First-principles data

With r²SCAN+rVV10, we obtain for HgAl2O4 (#227) a K_0 of 194 GPa. With the study of a defect (r²SCAN+rVV10, against HSE06's band edges), we obtain for a N-for-O substitution (NO) in scrutinyite-type SnO2 an E_form (mid-gap Fermi level, growth conditions favoring the defect) of 2.58 eV.